DFT results

Formula & Case & Functional & Remark & Result \\
\hline
an O vacancy with added NH near the interface of amorphous SiO2 on amorphous InGaZnO4 & 3.3 Å into the amorphous InGaZnO4 from interface 1 & r2SCAN meta-GGA & one site in one model; a metastable level in HSE06; the glass itself may hold the carrier; the same calculation in HSE06 missed its lab check & +1/0 trap level above the valence band edge of amorphous InGaZnO$_4$ 0.29 eV \\
O vacancy with 2 neighboring O replaced by 2 N, near the a-Al$_2$O$_3$/a-InGaZnO$_4$ interface & at a depth of 0.6 Å in amorphous Al$_2$O$_3$ from interface 1 & HISS & one site in one model; a metastable level in HSE06; a nearby site is lower; a lower state of another sort isn't counted; the defect moves or rebonds away from this site; includes a wider rearrangement of the stack; the same calculation in HSE06 missed its lab check & +4/+3 trap level above the valence band edge of amorphous InGaZnO$_4$ 2.53 eV \\
interstitial oxygen near the interface between amorphous HfO$_2$ and the underlying amorphous InGaZnO$_4$ & 0.5 Å into the amorphous HfO2 from interface 1, bonded to 1 O + 1 Zn at charge +2, bonded to 1 Hf + 1 In + 1 Zn at charge -2 & HISS & one site in one model; a metastable level in HSE06; the glass itself may hold the carrier; its depth differs with its charge; the same calculation in HSE06 missed its lab check & 0/-1 trap level above the valence band edge of amorphous InGaZnO$_4$ 3.09 eV \\